Task: estimate the PBEsol result for CdGeBr₆ (R3̄) (with the lattice vectors of CdSiBr₆).
Answer: lowest zone-center optical phonon frequency (negative if imaginary) 43.72 1/cm

Task: estimate the PET-MAD-S 1.6 (machine-learned potential) result for W₂SiGe₃ (Amm2).
Answer: lowest zone-center optical phonon frequency (negative if imaginary) 137.8 1/cm

Q: What does PBEsol give for HgZn4Te5 (I-4m2) (at 2 GPa)?
A: The lowest zone-center optical phonon frequency (negative if imaginary) is 21.81 1/cm.

Q: What does r2SCAN give for CsTlTeSe₄ (Cm)?
A: The lowest zone-center optical phonon frequency (negative if imaginary) is 25.31 1/cm.

Q: What does HSE06 give for Al2GeS (I-42d) (-1% biaxial strain in the (110) plane)?
A: The lowest zone-center optical phonon frequency (negative if imaginary) is 98.72 1/cm.

Task: estimate the PBEsol result for GeCu₂O₄ (C2/c) (uniaxial [100] strain of +1.2%).
Answer: lowest zone-center optical phonon frequency (negative if imaginary) 97.48 1/cm

Task: estimate the PBEsol result for In₂Al₃N₅ (R3̄m) (uniaxial [112̄0] strain of +1%).
Answer: lowest zone-center optical phonon frequency (negative if imaginary) 87.38 1/cm, mean phonon thermal conductivity κ_ph at a temperature of 300 K 10.21 W/m·K, lattice contribution to the thermal conductivity normal to the c axis at room temperature 11.43 W/m·K, lattice thermal conductivity in the c direction at room temperature 7.766 W/m·K and average lattice thermal conductivity of the isotopically pure crystal at room temperature 10.22 W/m·K

Task: estimate the r2SCAN result for layered LiMoO₂ (R3̄m) (at a pressure of 2 GPa).
Answer: lowest zone-center optical phonon frequency (negative if imaginary) 276.6 1/cm